Simulation summary

WC gives a (100) slab of V-Pt compound VPt4 (I4/m) (9.2 Å thick) (remark: doubtful: it includes the strain energy of another functional's geometry) a surface energy σ of 2.8 J/m². DFT (PBEsol) predicts that a (110) slab of Ti-Ta-Nb compound TiTa2Nb2 (C2/m) (13.0 Å thick) has a surface energy σ of 2.6 J/m². DFT (PBEsol) gives a (010) slab of Rh-Sn compound RhSn4 (Ccce) (11.5 Å thick) a surface energy σ of 0.6 J/m². r2SCAN meta-GGA gives the (110) surface of CaAgGe2 (Pnma) (9.2 Å film) a surface energy σ of 0.9 J/m². SOGGA predicts that a (110) slab of magnesium zinc oxide (MgZn2O3) (C222_1) (12.9 Å thick) (remark: doubtful: it includes the strain energy of another functional's geometry) has a surface energy σ of 1.8 J/m². DFT (PBEsol) gives a (110) slab of Cr-Fe-Al compound CrFe2Al (P4/mmm) (7.8 Å thick) (remark: doubtful) a surface energy σ of 2.7 J/m². PET-OMAD-S (machine-learned potential) gives a (100) slab of Y-Pd-Au compound Y2Pd2Au (P4/mbm) (3.7 Å thick) a surface energy σ of 1.3 J/m². r2SCAN meta-GGA gives a (010) slab of SrCF (C2/m) (10.2 Å thick) a surface energy σ of 0.7 J/m². r²SCAN+SOC predicts that a (111) slab of AuCu3-type Pd3Y (4.7 Å thick) has a surface energy σ of 1.4 J/m². BEEF-vdW predicts that a (110) slab of calcium zinc germanide (Ca2Zn3Ge) (Pmc2_1) (7.6 Å thick) (remark: doubtful: it includes the strain energy of another functional's geometry) has a surface energy σ of 1.0 J/m². DFT (PBEsol) predicts that the (100) surface of Ni4Zn3Ge (I4/mmm) (9.6 Å film) has a surface energy σ of 1.6 J/m². DFT-LDA gives the (110) surface of MgTi2Mo (P4/mmm) (11.4 Å film) (remark: doubtful: it includes the strain energy of another functional's geometry) a surface energy σ of 1.9 J/m².